* HfO<sub>2</sub> (amorphous) on WS<sub>2</sub> (monolayer), O atom (bonded to 4 Hf at 2.02 to 2.71 Å; 2.3 Å from the defect's centre; 4.8 Å into the amorphous HfO2 from the interface) at an O vacancy (charge 0; 5.2 Å into the amorphous HfO2 from the interface) in a stack: HSE06 on HSE06+D3(BJ) geometries (remark: one small model of the interface) oxygen partial atomic charge (IAO scheme, ground state) -0.75 e
* amorphous Al2O3 on amorphous In3GaZn2O8, O atom (bonded to 2 Ga at 1.89 Å and 1 In at 2.15 Å; 4.5 Å from the defect's centre; 1.1 Å into the amorphous In3GaZn2O8 from the interface) at an O vacancy (charge +2; 1.1 Å into the amorphous In3GaZn2O8 from the interface) in a stack: HSE (remark: one small model of the interface; includes a wider rearrangement of the stack) oxygen partial atomic charge (IAO scheme, ground state) -0.78 e
* HfO<sub>2</sub> on In<sub>2</sub>O<sub>3</sub> (both amorphous), O atom (bonded to 1 Hf at 2.06 Å and 2 In at 2.08 to 2.12 Å; 2.6 Å from the defect's centre; 0.5 Å into the amorphous HfO2 from the interface) at an O vacancy with added F (charge +1; 2.3 Å into the amorphous HfO2 from the interface) in a stack: HSE (remark: one small model of the interface) oxygen partial atomic charge (IAO scheme, ground state) -0.82 e
* Al<sub>2</sub>O<sub>3</sub> on InGaZn<sub>4</sub>O<sub>7</sub> (both amorphous), O atom (bonded to 2 Al at 1.77 to 1.79 Å and 1 In at 2.09 Å; bonded to the added In; 0.1 Å into the amorphous Al2O3 from the interface) at In on Al's site (charge 0; 0.9 Å into the amorphous Al2O3 from the interface) in a stack: HSE (remark: one small model of the interface) oxygen partial atomic charge (IAO scheme, ground state) -0.90 e
* Al2O3 on Si(001), O atom (bonded to 2 Si at 1.65 Å with an angle of 149°; 3.5 Å from the defect's centre; 0.2 Å into the Si from the interface) at an O vacancy (charge 0; 2.8 Å into the amorphous Al2O3 from the interface) in a stack: HSE (remark: one small model of the interface) oxygen partial atomic charge (IAO scheme, ground state) -0.89 e
* Al<sub>2</sub>O<sub>3</sub> on SiO<sub>2</sub> (both amorphous), O atom (bonded to 2 Si at 1.61 to 1.62 Å with an angle of 122°; 3.4 Å from the defect's centre; 1.7 Å into the amorphous SiO2 from the interface) at interstitial H (charge -1; 3.8 Å into the amorphous SiO2 from the interface) in a stack: HSE (remark: one small model of the interface; atoms move off their sites) oxygen partial atomic charge (IAO scheme, ground state) -0.91 e
* Al<sub>2</sub>O<sub>3</sub> on InGa<sub>3</sub>Zn<sub>2</sub>O<sub>8</sub> (both amorphous), O atom (bonded to 2 Ga at 1.82 to 2.10 Å, 1 Zn at 2.01 Å and 1 In at 2.24 Å; 4.6 Å from the defect's centre; 4.6 Å into the amorphous InGa3Zn2O8 from the interface) at an O vacancy (charge +2; 6.5 Å into the amorphous InGa3Zn2O8 from the interface) in a stack: HSE (remark: one small model of the interface; includes a wider rearrangement of the stack; atoms move off their sites) oxygen partial atomic charge (IAO scheme, ground state) -0.93 e
* GeO<sub>2</sub> on (001)-oriented Ge, O atom (bonded to 1 H at 0.98 Å and 1 Ge at 1.76 Å with an angle of 113°; bonded to the added H; 4.6 Å into the amorphous GeO2 from the interface) at interstitial H (charge 0; spin moment 1 μB; 3.7 Å into the amorphous GeO2 from the interface) in a stack: HSE (remark: one small model of the interface; the H stays a proton, with its electrons on the stack's own atoms) oxygen partial atomic charge (IAO scheme, ground state) -0.77 e
* amorphous SiO2 on amorphous InGaZnO4, O atom (bonded to 1 Ga at 1.89 Å, 1 W at 1.90 Å and 1 In at 2.22 Å; bonded to the added W; 6.3 Å into the amorphous InGaZnO4 from the other interface) at W on Ga's site with added H (charge +3; spin moment 1 μB; 6.8 Å into the amorphous InGaZnO4 from the interface) in a stack: HSE (remark: one small model of the interface; includes a wider rearrangement of the stack; an unsure alignment) oxygen partial atomic charge (IAO scheme, ground state) -0.72 e
* amorphous SiO<sub>2</sub> with a monoclinic HfO<sub>2</sub>(001) overlayer, O atom (bonded to 2 Si at 1.57 to 1.76 Å with an angle of 133°; 2.3 Å from the defect's centre; 5.0 Å into the amorphous SiO2 from the interface) at interstitial H (charge -1; 4.7 Å into the amorphous SiO2 from the interface) in a stack: HSE (remark: one small model of the interface) oxygen partial atomic charge (IAO scheme, ground state) -0.96 e
* SiO<sub>2</sub> on the (0001) and (000-1) surfaces of 4H-SiC, O atom (bonded to 2 Si at 1.59 to 1.64 Å with an angle of 168°; 2.8 Å from the defect's centre; 2.6 Å into the amorphous SiO2 from the interface at the Si face (0001) of 4H-SiC) at a Si dangling bond (backed by three C) with added SH (charge 0; 0.8 Å into the amorphous SiO2 from the interface at the Si face (0001) of 4H-SiC) in a stack: HSE (remark: one small model of the interface) oxygen partial atomic charge (IAO scheme, ground state) -0.93 e
* ZrO<sub>2</sub> on Al<sub>2</sub>O<sub>3</sub> (both amorphous), O atom (bonded to 1 Al at 1.86 Å and 2 Zr at 2.09 to 2.14 Å; 0.3 Å from the defect's centre; 0.1 Å into the amorphous ZrO2 from the interface) at an O vacancy (charge +2; 0.1 Å into the amorphous Al2O3 from the interface) in a stack: HSE (remark: one small model of the interface; includes a wider rearrangement of the stack; atoms move off their sites; the defect has rebonded away from its first site) oxygen partial atomic charge (IAO scheme, ground state) -0.84 e
* SiO<sub>2</sub> on (001)-oriented Si, O atom (bonded to 2 Si at 1.61 to 1.65 Å with an angle of 153°; 3.5 Å from the defect's centre; 0.4 Å into the amorphous SiO2 from the interface) at a Si dangling bond (backed by three Si) (charge 0; spin moment 1 μB; 0.8 Å into the Si from the interface) in a stack: HSE (remark: one small model of the interface) oxygen partial atomic charge (IAO scheme, ground state) -0.90 e